Computed values

According to r2SCAN on r2SCAN+rVV10 geometries, a C atom (in C4H12N2Ti; bonded to 3 H and N; C-N 1.45 Å) of the adsorbed product of the step Ti(NMe2)3* → Ti(NMe2)2* + NMe2* (earlier: Ti(NMe2)4 dissociates at its bond to NMe2) on clean Cu(111) surface (areal coverage of 1.14 per square nanometer) (remark: the product may have lower forms) has a ground-state Bader charge of C of 0.29 e, a q_Bader(C) with the core hole (hole charge included) of -0.79 e and an extra electrons in the adsorbate's Bader volumes with the core hole relative to the ground state (overestimate of charge transfer) of 0.77.

According to r2SCAN+rVV10, an isolated Ni adatom on Ir(111) under 3% biaxial compressive strain (remark: not checked against measurements) has an Ed (hopping, easiest direction) of 0.239 eV.

At the DFT-HSE06 level, a Ga vacancy near the SiO2/GaN interface, polar faces (depth 3.3 Å in GaN, interface 1 = Ga-polar (0001) GaN meeting SiO2, 4 N nearest neighbours) (remark: one site in one model; a metastable level; the defect moves or rebonds away from this site; a broken-symmetry spin state; this method missed its lab check; includes rebonding) shows a Franck–Condon (vertical) charge transition level, +2 → +1, above the GaN valence band edge of 2.54 eV, an energy gained by relaxing the defect in charge state +1 from the geometry of charge state +2 of 1.42 eV and a mass-weighted displacement ΔQ between charge states +2 and +1 of 11.2 amu^½ Å.

At the DFT-HSE06 level, S on O's site next to a vacancy of O in beta-Ga2O3 (C2/m) (on the O site with 3 Ga neighbours at a mean 1.91 Å and the O site with 3 Ga neighbours at a mean 1.91 Å, net spin 1 μB at charge +1 and 0 μB at charge 0, in a metastable form at charge 0) (remark: one charge is never the lowest (negative U); such energies were too low in their lab check) shows a vertical optical ionization energy, electron to the conduction band, initial charge state 0 of 2.89 eV.